Computed values

DFT (PBEsol) gives ordered Cd0.5Mg0.5S0.5Se0.5 (R3m) a V/N of 25.3 A^3/atom.

hybrid DFT (HSE06) predicts that PtRhCu10 (C2/m) has a D(E) averaged from about 0.4 eV below to about 0.4 eV above EF of 0.263 states/eV per atom and a mixing enthalpy with respect to Cmmm RhCu5 and Cmmm PtCu5 of 2.316 meV per atom.

MACE-MPA-0 (machine-learned potential) gives CaCu4Y (F-43m) a V/N of 17.5 A^3/atom.

DFT-LDA predicts that TiTa3Nb4 (P4/mmm) has a D(E) averaged from about 0.2 eV below to about 0.2 eV above EF of 1.609 states/eV per atom.

r²SCAN+D3(BJ)-ATM predicts that Ag2BGaSSe3 (P1) (remark: doubtful: it includes the strain energy of another functional's geometry) has a mixing enthalpy with respect to C2 Ag2B2SSe3 and C2 Ag2Ga2SSe3 of 0.442 meV per atom.

hybrid DFT (HSE06) gives Ba8Si3GeO16 (Pm) an average bond length from Si to its 4 closest atoms of 1.637 Å and an average bond length from Ge to its 4 closest atoms of 1.750 Å.

SevenNet-0 (machine-learned potential) predicts that AlB2P3 (P3m1) (remark: without LO-TO splitting) has a highest-frequency Γ mode without LO–TO splitting of 638 1/cm.

DFT (r2SCAN) gives PdIn (Pm-3m) a V/N of 17.4 A^3/atom.

DFT (PBEsol) gives CdO6Ra2Se (Fm-3m) a polycrystalline longitudinal sound velocity of 4.725 km/s, a transverse wave speed cT in a polycrystalline solid of 2.558 km/s and a Debye temperature derived from elastic moduli of 352.1 K.

r²SCAN+D3(BJ) predicts that ordered YClI1.5Br0.5 (P1) (remark: without LO-TO splitting) has a highest-frequency Γ mode without LO–TO splitting of 258 1/cm.

r²SCAN+rVV10 predicts that ordered ZrS0.75Se0.25Te (P3m1) (at the lattice parameters of Sn4S3SeTe4) (remark: without LO-TO splitting) has a highest-frequency Γ mode without LO–TO splitting of 288 1/cm.

DFT (r2SCAN) predicts that Sr2CaMgO4 (I-4m2) has a density ρ of 4.333 g/cm3, an avg. NN distance rNN of 2.270 Å, a cell length a of 4.933 Å, a cell length c of 9.562 Å, an average bond length from Ca to its 6 closest atoms of 2.422 Å and an average bond length from Mg to its 6 closest atoms of 2.347 Å.